Simulation summary

We ran r2SCAN on a Ga dangling bond (backed by two As and one O) with added F near the interface of Al2O3 on Ga-terminated GaAs(001) (0.7 Å inside GaAs from interface 1, the cation-terminated top GaAs (001) surface capped by Al2O3) (remark: one site in one model; shallow levels aren't counted; a lower structure may be missing; the passivant also bonds to other atoms) and found that its equilibrium defect charge state across the full band gap of GaAs is 0.00 e.